With r2SCAN+U fit to orders, we obtain for NaFeO2 (P41212) (transition: Néel) a mean-field Néel temperature T_N from energy mapping of 1155 K, a Weiss temperature θ from a fit to spin-configuration energies of -1219 K, a spin-wave bandwidth (total-energy mapping method) of 119 meV and a magnon velocity from energy mapping of 35.6 km s⁻¹.
Calculations on MgMo2O4 (Fd-3m) (transition: Néel) with r2SCAN+U fit to orders yield a mean-field Néel temperature T_N from energy mapping of 424 K and a Weiss temperature θ from a fit to spin-configuration energies of -1265 K.